Calculated properties

MnNa₂Br₂Cl₂ in Pmm2; HSE06; VRH shear modulus G: 10.24 GPa; VRH Young's modulus: 25.61 GPa; max. atomic spin moment ms: 4.647 μB; Poisson's ratio (Hill): 0.251; polycrystalline longitudinal sound velocity: 3.260 km/s; speed of sound (shear waves, polycrystal): 1.881 km/s
Mo₂WTaGe₄Si₄ in Imm2; PET-OMAD-S (machine-learned potential); VRH shear modulus G: 136.6 GPa; VRH Young's modulus: 328.0 GPa; maximum zone-centre vibrational frequency of the computational cell: 356.7 cm⁻¹; enthalpy of mixing ΔH_mix from the Amm2 end members WMoGe₂Si₂ and TaMoGe₂Si₂: -1.202 meV atom⁻¹; Poisson's ratio (Hill): 0.201; polycrystalline longitudinal sound velocity: 6.278 km/s
AgInSe2O8 in C2/m; r²SCAN; VRH shear modulus G: 20.70 GPa; VRH Young's modulus: 53.09 GPa; Poisson's ratio (Hill): 0.282; polycrystalline longitudinal sound velocity: 3.763 km/s; speed of sound (shear waves, polycrystal): 2.072 km/s; θD from the mean sound velocity: 281.3 K
TlCl₃ in C2/m; HSE06+D3; VRH shear modulus G: 4.96 GPa; VRH Young's modulus: 13.08 GPa; Poisson's ratio (Hill): 0.320